Q: What does r²SCAN on r²SCAN+rVV10 geometries give for an F atom (bonded to C; F-C 1.37 Å; one of 3 alike) of intact adsorbed hexafluoroacetylacetone (enol) on clean (100)-oriented MgO surface (coverage = 0.71/nm2) (remark: at best metastable, as a reacted form is lower; a bond of the surface opens)?
A: The Bader charge on F in the ground state is -0.68 e, the QTAIM charge of F in the presence of the core hole, including the hole's charge is 0.04 e, the number of electrons gained by the adsorbate on core-hole formation from Bader analysis, which overestimates the charge transfer is 0.10 and the initial-state F 1s CLS range over like atoms (max − min) is 0.16 eV.

Task: estimate the rev-vdW-DF2//r²SCAN+rVV10 result for the reaction O-SiHMe2* + O3 → O-SiHMe(OOOMe)* (oxidant's insertion; following O-H* + SiH2Me2 → O-SiHMe2* + H2; the grafted Si is bonded to one O of the surface) on alpha-cristobalite SiO₂ (101) surface, single silanol coverage 4.9 /nm² (1.63 nm² supercell) (remark: not checked against measurements; a lower path may exist; a spin crossing wasn't calculated; one determinant describes ozone poorly; other bonds change too).
Answer: ΔE‡ (from the adsorbed state) 0.86 eV, ETS relative to separated reactants 0.56 eV, reverse barrier height Eb,rev 3.36 eV and overall kinetic barrier (largest cumulative energy climb between any state and a later one) 0.86 eV

Task: estimate the HSE06 result for a N–Ta defect pair (N_O–Ta_Hf) in monoclinic hafnium(IV) oxide [P2₁/c] (at the O site with 4 Hf neighbors (average distance 2.20 Å), spin moment 0 μB in the 0 charge state and 1 μB in the -1 charge state) (remark: the host also self-traps holes; such values missed their lab check).
Answer: FWHM at 0 K of the luminescence from hole capture by a centre of charge -1 0.53 eV

Q: What does PBEsol give for diffusion of In along the Σ11 (113)[1-10] symmetric tilt GB in fcc Rh (remark: the same calculation in r2SCAN missed its lab check)?
A: The energy penalty for substitutional occupancy by In relative to its most stable state there is 0.00 eV and the energy of the In_Rh–V_Rh pair relative to the most stable In state there is 1.13 eV.

Q: What does HSE06 give for Ga on Al's site next to N on O's site in α-Al2O3 [R-3c] (in its lowest form at each charge) (remark: the supercell may bias an open shell's anisotropy; not checked against measurements)?
A: The biaxial strain coefficient of the formation energy, (001) plane, tensile strain positive, charge state q = 0 is -143 meV/%, the minimum ∂E_form/∂ε over orientations, uniaxial tension along [100] with lateral relaxation, charge state 0 is -75 meV/% and the strain derivative of the defect formation energy for uniaxial stress along [100] (tensile strain positive), charge state 0, maximum over defect orientations is -33 meV/%.

Task: estimate the r²SCAN ΔSCF result for a Ga atom (with a share of the trapped electrons; neighbours O at 1.83, 1.88 and 1.97 Å; nearest metal Ga at 2.42 Å; 1.53 Å from the defect) at an O vacancy (charge 0; the missing O was bonded to 2 Ga and 1 Zn; nearest metals Ga at 1.3 Å, Ga at 1.5 Å, Zn at 2.6 Å, Zn at 3.1 Å and Zn at 3.1 Å) in Ga-Zn-O in the amorphous phase (Ga:Zn at. ratio 1:5) (remark: not checked against measurements; a learned potential made the glass).
Answer: Ga 2p binding energy relative to the average for gallium in the defect-free film -0.47 eV

Task: estimate the PBEsol ΔSCF on r²SCAN+rVV10 geometries result for an S atom (in SH; bonded to H, and to La of the surface; accepting 5 H bonds from O) of reacted H2S (split into SH (on La) and H (on O)) on hydroxylated hexagonal La2O3(0001), with 10.0 OH per nm² (coverage 0.83 per nm²) (remark: its lab check passed, but had no case like this; one of several forms of this termination; the surface is metastable, as it has a lower form; other products may be lower; a little less sure, as it converged slowly).
Answer: S 2p3/2 core-level binding energy (CLBE, from the surface's pre-adsorption vacuum level, aligned to one measured peak) 164.97 eV

Q: What does optB86b-vdW give for a bilayer of GaSe-type Ga2SeTe (Se-Ga-Ga-Te from the bottom) on GaSe-type Ga2SeTe (Te-Ga-Ga-Se from the bottom) sliding from AbbA BaaB to AbbA CbbC stacking (sites lettered from the bottom, anions in capitals) (remark: not checked against measurements; sensitive to the choice of valence shells)?
A: The interlayer binding energy (in AbbA CbbC stacking) is 18.98 meV/Å², the interlayer slip barrier out of AbbA CbbC stacking is 26.29 meV per unit cell, the sliding barrier per area (out of AbbA CbbC stacking) is 1.961 meV/Å², the activation energy for interlayer sliding from AbbA BaaB stacking is 12.94 meV per unit cell and the peak interlayer shear stress (out of AbbA CbbC stacking) is 416 MPa.

Q: What does HSE06 ΔSCF give for an O atom (bonded to 3 Si at 1.73 to 1.89 Å; 5.3 Å from the defect's centre; 2.9 Å into the amorphous SiO2 from the interface) at an O vacancy (charge +2; 3.4 Å into the amorphous SiO2 from the interface) in a stack of interface model of monoclinic HfO₂(001) on a-SiO₂ (remark: atoms' shifts narrowly missed their lab check; one small model of the interface; atoms move off their sites; includes this model's interface dipole)?
A: The O 1s XPS chemical shift from the mean line inside the monoclinic HfO₂ layer of the defect-free stack is 4.37 eV.

Task: estimate the RPBE//rev-vdW-DF2 result for CHOH adsorbed on the Ru(0001) surface precovered with 2.0 × 10^14 CH₂CHCHCH₂/cm² (supercell area of 1.02 nm²) (remark: the same calculation in rev-vdW-DF2 missed its lab check on clean surfaces; an adsorbed state may be short-lived).
Answer: formation energy (gas-phase references: CH₄, H₂O, H₂) 2.24 eV and adsorption energy relative to that on the clean surface (positive = destabilized) 0.27 eV

Q: What does r2SCAN give for an In atom (with a share of the trapped electrons; neighbours O at 2.09, 2.17, 2.28 and 2.35 Å; nearest metal In at 2.76 Å; 1.84 Å from the defect) at an O vacancy with one H 2.4 Å away (charge -1; as H on metal; the missing O was bonded to 2 In, 1 Ga and 1 Zn; the metals nearest to the vacant site are In at 1.5 Å, In at 1.8 Å, Zn at 2.6 Å, Ga at 2.9 Å and Zn at 3.7 Å) in amorphous In-Ga-Zn-O (In:Ga:Zn = 5:1:3) (remark: a learned potential made the glass; it may ionize in a larger cell; metals trap two of the electrons, and in HSE06 such forms are almost never as stable as charge +1)?
A: The defect-induced increase in the s-electron population of the atom's sphere is 0.12.

Task: estimate the HSE06 result for a Si atom (bonded to 4 C at 1.78 to 1.93 Å; 2.3 Å from the defect's centre; 4.4 Å into the 4H-SiC from the interface at the Si face (0001) of 4H-SiC) at a Si vacancy (charge -2; 5.8 Å into the 4H-SiC from the interface at the Si face (0001) of 4H-SiC) in a stack of SiO₂/4H-SiC stack with (0001) and (000-1) interfaces (remark: one small model of the interface).
Answer: ground-state IAO charge of Si 1.16 e

Q: What does r²SCAN+rVV10 give for Ni2 supported on H-capped Si(111), with a single H atom per top-layer Si atom (most stable structure found, including reactions with the surface) (remark: an atom lies within the surface; the lowest form lies wholly beneath the top layer; it reacts with the surface, and a lower structure may well be missing)?
A: The d_min to surface Si is 2.28 angstrom.

Task: estimate the ωB97X-D3(BJ) result for the transition state of the gas-phase silylation Ta((CH3)3CN)(N(CH3)2)3 + SiHCl3 → Ta((CH3)3CN)(N(CH3)2)2(SiCl3) + HN(CH3)2 (singlet pathway, elementary step 1 of 2).
Answer: magnitude of ν_imag 1314 cm^-1 and Hirshfeld charge of the first reactant fragment 0.35 e

Task: estimate the DD-RSH-CAM result for a Be dopant on a Nb site (Be_Nb) in B-diniobium pentoxide [C2/c] (remark: this charge state isn't settled).
Answer: nearest-neighbor Be-O distance (charge state +3) 1.62 angstrom, Be off-site displacement, q = +3 1.62 angstrom, nearest-neighbor Be-O distance (charge state +2) 1.52 angstrom, Be off-site displacement, q = +2 1.41 angstrom, nearest-neighbor Be-O distance (charge state 0) 1.59 angstrom and Be off-site displacement, q = 0 0.98 angstrom

Task: estimate the r²SCAN+rVV10//rev-vdW-DF2 result for an adlayer of Cp on Al/Cu-terminated θ-CuAl2(101) (supercell area of 1.88 nm²) (remark: not checked against measurements).
Answer: average formation energy per adsorbed species at 4.8 per square nanometre, relative to CH₄ and H₂ in the gas phase 6.43 eV and average formation energy per adsorbed species at 5.3 per square nanometre, relative to CH₄ and H₂ in the gas phase 6.69 eV